DFT results

Calculations on rhombohedral gallium aluminum oxide (Ga3AlO6) [#146] ((0001)-plane biaxial strain: +4.5%, cell clamped out of plane) with PET-OMat-S (machine-learned potential) yield an E(ε) − E(0) of 57.64 meV per atom and an avg. in-plane stress (+ = tension) of 19.12 GPa. Calculations on vacancy-ordered double perovskite SnCs2Cl6 (+1.6% uniaxial deformation along [001]) with DFT (LDA) yield an E(ε) − E(0) of 0.419 meV per atom and a σ (uniaxial, tension positive) of 0.303 GPa. Calculations on a freestanding sheet of cadmium chloride (CdCl2) (under an in-plane biaxial strain of +0.8%) with LAK yield an E(ε) − E(0) of 0.371 meV per atom and an average in-plane stress (tensile positive) of 0.301 N/m. Calculations on monoclinic molybdenum iron boride (MoFeB8) [#12] (-1.5% uniaxial deformation along [010]) with MACE-MPA-0 (machine-learned potential) yield an E(ε) − E(0) of 2.230 meV per atom and a σ (uniaxial, tension positive) of -5.991 GPa.